Computed values

In the lab, Bi2Se2Te (R-3m) shows a = 4.218, c = 29.24 Å (tetradymite type) and a density of 7.94 g/cm³ (tetradymite structure, from X-ray cell). We ran PBE+D3(BJ) on skippenite (Bi₂Se₂Te) in R-3m and found that its a-axis lattice constant is 4.231 angstrom, its lattice parameter c is 28.83 angstrom, its volumetric mass density is 7.841 g/cm³, its mean nearest-neighbour distance is 2.947 angstrom and its mean interlayer spacing ⟨d⟩ is 9.610 angstrom.

When the point defect C_N (next to 1 Ga and 3 In) in hexagonal In₂GaN₃ in P6₃mc (5.56% C doping) is calculated with PBEsol, the a-axis lattice constant is 3.415 angstrom, the lattice parameter c is 16.84 angstrom, the doped-site bond distance d_avg, averaged over the 4 nearest neighbours is 2.083 angstrom and the per-atom volume change ΔV/V0 is 0.455 %.

When the (010) orthorhombic TiIrO₄ surface in Cmmm (9.7 Å thick) is calculated with PBEsol, the theoretical band gap Eg is 0.00 eV.

When the point defect Vac_Mo (q = 0) in trigonal NbWMo in P3m1 (27 atoms per supercell, pure elements as reference) is calculated with MACE-MPA-0 (machine-learned potential), the energy of formation is 3.47 eV.

When the (110) Pt2Mo-type VNi₂ surface (6.1 Å thick) is calculated with LDA, the average DOS within approximately ±0.2 eV of the Fermi level is 0.964 states/eV per atom.

We ran LDA on trigonal MoVS₃Te in P3m1 and found that its average DOS within approximately ±0.4 eV of the Fermi level is 0.478 states/eV per atom and its largest local magnetic moment (spin contribution) is 0.004 Bohr magnetons.

We ran rev-vdW-DF2 on the point defect Moᵢ (q = 0) in trigonal ordered W₀.₇₅Mo₀.₂₅S₀.₂₅Se₁.₇₅ in P3m1 (simulation box of 36 atoms) and found that its theoretical E_gap (HOMO-LUMO) is 0.000 eV.

When rhombohedral Pb₄SnS₄Se in R3m is calculated with LDA, the theoretical largest gap near EF is 0.208 eV and the theoretical E_gap (HOMO-LUMO) is 0.208 eV.

We ran PBE on the point defect Ge_C (next to 4 Ta and 2 Zr) in tetragonal ZrTa₄C₅ in I4/m (site fraction 1/15) (remark: doubtful: it includes the strain energy of another functional's geometry) and found that its substitution energy is 4.15 eV.

We ran PBE on the (100) orthorhombic Pb₃Se₂Te surface in Immm (4.5 Å thick) and found that its electron affinity is 3.46 eV.

We ran MACE-MPA-0 (machine-learned potential) on TiSnSe4 in P21/m (remark: doubtful: it includes the strain energy of another functional's geometry) and found that its heat of formation is -0.68 eV atom⁻¹.

When Pd substituting for Pt (site 2 of 4) in Pt4NiSi5 in P3m1 (1 in 12) is calculated with PBE, the substitution energy is 0.45 eV.

We ran LDA on the point defect Sb_Nb in hexagonal NbSiC₂ in P6₃mc (site fraction 1/8) and found that its substitution energy is 2.94 eV.

We ran LDA on Li2TaNbO6 in C2 and found that its heat of formation is -2.93 eV atom⁻¹.

When the (010) monoclinic Ba₂LaNbO₆ surface in C2/m (9.1 Å thick) is calculated with PBE (remark: doubtful: it includes the strain energy of another functional's geometry), the surface formation energy is 1.13 J m-2.

We ran PET-OMAD-S (machine-learned potential) on monoclinic ordered CaInSb₀.₅As₀.₅ in Pm and found that its maximum zone-centre vibrational frequency of the computational cell is 202.6 cm^-1.